Calculated properties

tetragonal Ge3C2 in I-4m2, No. 119, neutral vacancy on the Ge sublattice (site 1 of 4), 50 atoms per supercell by DFT-HSE06 -> density of states within about 0.4 eV of the Fermi energy 0.144 states/eV per atom
tetragonal Cu5Sc4Mg in P4/mmm, No. 123 by DFT-PBEsol -> density of states within about 0.4 eV of the Fermi energy 0.733 states/eV per atom
tetragonal Al6PtSr in P4/mmm, No. 123, neutral H interstitial, 32 atoms per supercell by DFT-HSE06 -> density of states within about 0.4 eV of the Fermi energy 0.238 states/eV per atom
hexagonal Ni2SrGe in P63/mmc, No. 194, Cu-on-Ni substitution, 1 of 16 replaced by r2SCAN+rVV10 -> density of states within about 0.4 eV of the Fermi energy 0.555 states/eV per atom